Calculated properties

According to r2SCAN, MgVPt14 in P4/mmm has a net spin moment of 0.00 μB per atom.
At the r2SCAN level, monoclinic Ni5Co2La4 in P2/m shows a net spin moment of 0.00 μB per atom.
At the r2SCAN+U+rVV10 level, trigonal MnCaKBr6 in P-31c shows a net spin moment of 0.44 μB per atom.
At the r2SCAN level, cubic Co3TiH in Pm-3m shows a net spin moment of 0.37 μB per atom.
According to r2SCAN, rhombohedral PuY3Li4Se8 in R-3m has a net spin moment of 0.00 μB per atom.
According to r2SCAN, orthorhombic AlV in Pmma has a net spin moment of 0.00 μB per atom.
According to r2SCAN, Co2Rh3 in C2/m has a net spin moment of 1.24 μB per atom.
According to r2SCAN, monoclinic Cu2Rh in Cm has a net spin moment of 0.00 μB per atom.
At the r2SCAN level, trigonal Mo2GdTlO8 in P-3m1 shows a net spin moment of 0.58 μB per atom.
According to r2SCAN, RbK2Gd(PO4)2 in P-3m1 has a net spin moment of 0.50 μB per atom.
According to r2SCAN, monoclinic UPa2Li3S6 in C2/m has a net spin moment of 0.00 μB per atom.
At the r2SCAN level, cubic NbSr6O8 in Fm-3m shows a net spin moment of 0.00 μB per atom.